DFT results

| compound | symmetry | system | method | remark | result | experiment |
|---|---|---|---|---|---|---|
| MgAgCu2 | I-4m2 | - | EAM (force field) | - | C11 106.8 GPa; C12 117.1 GPa; C13 92.88 GPa; C33 128.5 GPa; C44 39.45 GPa | - |
| Zr3S4Te2 | P3m1 | - | DFT-HSE06 | - | N(E) within ~0.2 eV of E_F 0.126 states/eV per atom | - |
| HfGe3O8 | Pm, no. 6 | - | DFT-HSE06 | - | theoretical minimum direct band gap 5.216 eV | - |
| Zn2ScPd2 | C2/m, no. 12 | constrained to the Mg2ScPd2 lattice | MACE-MPA-0 (machine-learned potential) | without LO-TO splitting | maximum zone-center phonon frequency (no LO-TO splitting) 157 cm-1 | - |
| Ga7Sb5As2 | R3m, no. 160 | - | DFT-r2SCAN | - | volume 27.1 Å³ per atom | - |
| BeZn3S4 | P-4m2, no. 115 | - | MACE-MPA-0+D3(BJ) (machine-learned potential) | - | formation energy per atom -0.92 eV atom⁻¹ | - |
| Cs4RbCuO2Te | P4/mmm, no. 123 | +1.12% shear deformation between [110] and [001] | HISS | without LO-TO splitting | maximum zone-center phonon frequency (no LO-TO splitting) 622 cm-1 | - |
| V2WRh | P4/mmm | on the lattice of Ti2WRh | BLYP | - | N(E) within ~0.2 eV of E_F 1.316 states/eV per atom; average band velocity magnitude at E_F 2.008 10⁵ m/s | - |
| BaAgSn3 | I4mm, no. 107 | constrained to the BaCuSn3 lattice | r²SCAN+rVV10 | - | theoretical energy band gap 0.00 eV | - |
| Au3AgZn4 | R-3m, no. 166 | - | DFT-HSE06 | - | lowest zone-center optical phonon frequency (negative if imaginary) 40.76 cm-1 | - |
| Ca4As2ClI | R-3m | - | PET-OMat-S (machine-learned potential) | - | volume 29.3 Å³ per atom | - |
| SnGeP2 | I-42d, no. 122 | - | MS0 | - | formation energy per atom 0.23 eV atom⁻¹ | - |
| Zr2CrFe3 | R-3m, no. 166 | - | PBEsol+SOC | not the ground state | N(E) within ~0.2 eV of E_F 1.212 states/eV per atom; maximum absolute site-resolved orbital moment m_orb 0.047 Bohr magnetons | - |
| ScGe2SbSe5 | P3m1, no. 156 | - | r²SCAN+rVV10 | - | lowest zone-center optical phonon frequency (negative if imaginary) 30.85 cm-1 | - |
| NbHf2SiC4 | P3m1 | on the lattice of NbTi2SiC4 | MACE-MPA-0 (machine-learned potential) | without LO-TO splitting | maximum zone-center phonon frequency (no LO-TO splitting) 696 cm-1 | - |
| YGaV2O8 | I-4, no. 82 | - | DFT-r2SCAN | - | theoretical minimum direct band gap 2.277 eV | - |
| In5P2AsSb2 | I-4m2, no. 119 | - | DFT-PBEsol | - | volume 29.4 Å³ per atom | - |
| ZnNi2Si2 | I4/mmm, no. 139 | - | DFT-r2SCAN | - | N(E) within ~0.2 eV of E_F 0.469 states/eV per atom; polarization-averaged intraband plasma energy 5.891 eV; in-plane Drude plasma frequency 5.488 eV; intraband plasma frequency ω_p (E ∥ c) 6.623 eV; direction-averaged ρλ 9.389 10⁻¹⁶ Ω m²; (ρλ)_ab 10.39 10⁻¹⁶ Ω m² | - |
| Al2B3N4Sb | Imm2, no. 44 | - | optB88-vdW | - | N(E) within ~0.2 eV of E_F 0.112 states/eV per atom | - |
| Mg3ZnO4 | Cmmm, no. 65 | (001) in-plane biaxial strain of +1% | DFT-r2SCAN | - | strain energy per atom 2.094 meV atom⁻¹; half-trace of the in-plane stress tensor (compression negative) 3.737 GPa | - |
| CaCuSn | P4/nmm, no. 129 | - | DFT-HSE06 | - | N(E) within ~0.2 eV of E_F 0.433 states/eV per atom | - |
| zirconium diselenide | R3m, no. 160 | - | HSE06+D3(BJ) | - | theoretical energy band gap 0.59 eV | ZrSe2 (1T, P-3m1): band gap 1.1 eV |
| CdSnZn2Te4 | I-4, no. 82 | uniaxial strain ∥ [001]: -0.75% | GW (G₀W₀@HSE06) | - | theoretical energy band gap 1.20 eV | - |
| KCu2As2 | I4/mmm, no. 139 | - | DFT-PBEsol | - | theoretical energy band gap 0.00 eV | - |